RPBE//rev-vdW-DF2 predicts that the reaction MoH2Cp2* → MoH2(cyclo[CCHCHCHCH])(Cp)* + H* on Mo(321) precovered with 6.6 CO per nm² (slab area 1.67 × 10⁻¹⁴ cm² per cell) (remark: the barrier may be too low, as DFT didn't follow the whole path; DFT didn't follow the whole path) has a transition-state energy referenced to the vapor-phase reactant of 0.15 eV. r2SCAN+rVV10//rev-vdW-DF2 predicts that the reaction Rh(CH2CHCH2)(CO)2* → Rh(CH2CCH2)(CO)2* + H* on Si-terminated MnP-type RhSi(011) (axes b < a < c) precovered with 7.6 CH3 per nm² (slab area 1.58 × 10⁻¹⁴ cm² per cell) (remark: the same calculation in rev-vdW-DF2 missed its lab check on clean surfaces' barriers; the barrier may be far too high, as the path may not begin at the reactant's lowest pose; the layer rearranges into a higher form than its reference, and a lower one may exist; the search may have missed a lower arrangement of the layer; the barrier may be too low, as DFT didn't follow the whole path) has a transition-state energy referenced to the vapor-phase reactant of 1.12 eV and a ΔΔE_TS (covered − clean, each vs. gas phase) of 2.31 eV. optB88-vdW//rev-vdW-DF2 predicts that HCl* dissociation to Cl* + H* on Si-terminated NbSi2(10-12) at a preadsorbed F density of 13.7 nm⁻² (slab area 1.53 × 10⁻¹⁴ cm² per cell) (remark: the same calculation in rev-vdW-DF2 missed its lab check on clean surfaces' barriers; the surface itself rearranges; the layer rearranges into a higher form than its reference, and a lower one may exist; may include a further rebuilding of the surface; any barrier to entering the layer is left out) has a transition-state energy referenced to the vapor-phase reactant of 0.03 eV. r2SCAN+rVV10//rev-vdW-DF2 predicts that the reaction Al(N(CH3)2)3* → Al(N(CH3)2)2* + N(CH3)2* on Al-terminated RuAl(100) precovered with 3.1 N(CH3)2 per nm² (slab area 1.61 × 10⁻¹⁴ cm² per cell) (remark: the same calculation in rev-vdW-DF2 missed its lab check on clean surfaces' barriers; the layer rearranges into a higher form than its reference, and a lower one may exist; the search may have missed a lower arrangement of the layer; any barrier to entering the layer is left out) has a transition-state energy referenced to the vapor-phase reactant of -1.65 eV. r2SCAN+rVV10//rev-vdW-DF2 gives HCOOH* → COOH* + H* on Ir(211) precovered with 9.1 CO/nm² (slab area 1.09 × 10⁻¹⁴ cm² per cell) (remark: the same calculation in rev-vdW-DF2 missed its lab check on clean surfaces' barriers; any barrier to entering the layer is left out) a transition-state energy referenced to the vapor-phase reactant of -0.15 eV. optB88-vdW//rev-vdW-DF2 predicts that the reaction Rh(acac)3* → Rh(acac)2* + acac* on Rh(211) precovered with 0.6 CH3 per nm² (1.78 nm² cell, acac: acetylacetonate) (remark: the same calculation in rev-vdW-DF2 missed its lab check on clean surfaces' barriers; any barrier to entering the layer is left out; DFT didn't follow the whole path) has a transition-state energy referenced to the vapor-phase reactant of -2.06 eV. RPBE//rev-vdW-DF2 predicts that the reaction SiCl4* → SiCl3* + Cl* on Co/Si-terminated CoSi(100) precovered with 6.8 Cl per nm² (1.17 nm² cell) (remark: the surface itself rearranges; the layer rearranges into a higher form than its reference, and a lower one may exist; DFT didn't follow the whole path) has a transition-state energy referenced to the vapor-phase reactant of 3.57 eV. optB88-vdW//rev-vdW-DF2 gives the reaction Ru(CH2CHCH2)2(cod)* → Ru(CH2CHCH2)(cod)* + CH2CHCH2* on Ru(0001) precovered with 10.1 H per nm² (1.59 nm² cell, cod: 1,5-cyclooctadiene) (remark: the same calculation in rev-vdW-DF2 missed its lab check on clean surfaces' barriers; the search may have missed a lower arrangement of the layer; any barrier to entering the layer is left out) a transition-state energy referenced to the vapor-phase reactant of -0.62 eV. rev-vdW-DF2 gives the reaction IrCl(CO)3* → Ir(CO)3* + Cl* on Si-terminated IrSi(011) (axes b < a < c) precovered with 7.6 Cl per nm² (1.57 nm² cell) (remark: this method missed its lab check on clean surfaces' barriers; the barrier may be far too high, as the path may not begin at the reactant's lowest pose; the layer rearranges into a higher form than its reference, and a lower one may exist) a transition-state energy referenced to the vapor-phase reactant of 0.14 eV. RPBE//rev-vdW-DF2 predicts that the reaction Ni(dmap)2* → Ni(CH3N(CH3)CHCH(CH3)O)(dmap)* + H* on Ni/Si-terminated NiSi(111) precovered with 2.6 N(CH3)2 per nm² (1.54 nm² cell, dmap: 1-dimethylamino-2-propoxide) (remark: the layer rearranges into a higher form than its reference, and a lower one may exist; any barrier to entering the layer is left out) has a transition-state energy referenced to the vapor-phase reactant of 2.93 eV. optB88-vdW//rev-vdW-DF2 gives the reaction TiI4* → TiI3* + I* on Al-terminated Al3Ti(110) precovered with 17.9 Ti per nm² (1.4 nm² cell) (remark: the same calculation in rev-vdW-DF2 missed its lab check on clean surfaces' barriers; the program warned about an electronic state) a transition-state energy referenced to the vapor-phase reactant of -7.01 eV and a ΔΔE_TS (covered − clean, each vs. gas phase) of -4.68 eV. rev-vdW-DF2 predicts that Si3H8* → SiH3SiH2* + SiH3* on C54-TiSi2(111) (Si-terminated) with 5.9 I/nm² preadsorbed (slab area 1.36 × 10⁻¹⁴ cm² per cell) (remark: this method missed its lab check on clean surfaces' barriers; the layer has a lower arrangement that the search missed; the layer rearranges into a higher form than its reference, and a lower one may exist) has a transition-state energy referenced to the vapor-phase reactant of 0.74 eV. r2SCAN+rVV10//rev-vdW-DF2 gives the elementary step Co(CO)4* → Co(CO)3* + CO* on CoAl(110) (Al/Co termination) precovered with 3.3 C2H5 per nm² (slab area 0.91 × 10⁻¹⁴ cm² per cell) (remark: the same calculation in rev-vdW-DF2 missed its lab check on clean surfaces' barriers; the barrier may be too high, as the path starts above the reactants' lowest state; the slab's lower magnetic state isn't used) a transition-state energy referenced to the vapor-phase reactant of -3.43 eV. RPBE//rev-vdW-DF2 gives the reaction MoF6* → MoF5* + F* on Si-terminated Mo3Si(110) precovered with 7.4 Cl per nm² (1.35 nm² cell) (remark: the layer rearranges into a higher form than its reference, and a lower one may exist; any barrier to entering the layer is left out; the top lies below the separated reactants or products) a transition-state energy referenced to the vapor-phase reactant of 0.44 eV. RPBE//rev-vdW-DF2 gives the elementary step SiH4* → SiH3* + H* on NiSi2(111) (Si termination) with PF3 pre-adsorbed at 1.7 per nm² (slab area 1.15 × 10⁻¹⁴ cm² per cell) a transition-state energy referenced to the vapor-phase reactant of 0.97 eV and a ΔΔE_TS (covered − clean, each vs. gas phase) of -0.08 eV. rev-vdW-DF2 gives the reaction SiH3N(CH3)2* → N(CH3)2* + SiH3* on Ru/Si-terminated CsCl-type RuSi(110) precovered with 7.2 Cl per nm² (0.97 nm² cell) (remark: this method missed its lab check on clean surfaces' barriers; the barrier may be too high, as the path starts above the reactants' lowest state; the layer rearranges into a higher form than its reference, and a lower one may exist; only an estimate, as no saddle converged) a transition-state energy referenced to the vapor-phase reactant of 1.57 eV and a ΔΔE_TS (covered − clean, each vs. gas phase) of 2.56 eV. RPBE//rev-vdW-DF2 predicts that the reaction Al(Me-amd)(CH3)2* → Al(CH3)2* + Me-amd* on Al/Cu-terminated θ-CuAl2(101) (Me-amd: N,N'-dimethylacetamidinate) has a transition-state energy referenced to the vapor-phase reactant of 0.31 eV. RPBE//rev-vdW-DF2 gives the reaction Ni(iPr-dad)2* → Ni(CH3CH(CH3)NCHCHNC(CH3)CH3)(iPr-dad)* + H* on Al/Ni-terminated NiAl(110) precovered with 0.6 iPr-dad per nm² (1.64 nm² cell, iPr-dad: 1,4-diisopropyl-1,4-diazabutadiene) (remark: any barrier to entering the layer is left out) a transition-state energy referenced to the vapor-phase reactant of 2.11 eV. r2SCAN+rVV10//rev-vdW-DF2 predicts that the dissociation of adsorbed SiH3N(CH3)2 into adsorbed N(CH3)2 and SiH3 on Si-terminated TaSi2(10-12) with 6.5 preadsorbed I atoms per nm² (slab area 1.53 × 10⁻¹⁴ cm² per cell) (remark: the same calculation in rev-vdW-DF2 missed its lab check on clean surfaces' barriers; the surface itself rearranges; the layer rearranges into a higher form than its reference, and a lower one may exist; the search may have missed a lower arrangement of the layer) has a transition-state energy referenced to the vapor-phase reactant of 2.64 eV. r2SCAN+rVV10//rev-vdW-DF2 gives the conversion of surface-bound SiH3N(C(CH3)(NCH(CH3)2))(CH(CH3)2) to surface-bound SiH2N(C(CH3)(NCH(CH3)2))(CH(CH3)2) plus one hydrogen adatom on the cobalt/silicon-terminated (110) face of CoSi2 (remark: the same calculation in rev-vdW-DF2 missed its lab check; it probably has a faster way to split) a transition-state energy referenced to the vapor-phase reactant of -0.32 eV. optB88-vdW//rev-vdW-DF2 gives SiCl4* → SiCl3* + Cl* on I-precovered, Si-terminated tetragonal MoSi2(112) (5.6 I/nm²) (slab area 1.24 × 10⁻¹⁴ cm² per cell) (remark: the same calculation in rev-vdW-DF2 missed its lab check on clean surfaces' barriers; the barrier may be too high, as the path starts above the reactants' lowest state; the surface itself rearranges; the layer rearranges into a higher form than its reference, and a lower one may exist; the search may have missed a lower arrangement of the layer) a transition-state energy referenced to the vapor-phase reactant of 1.73 eV.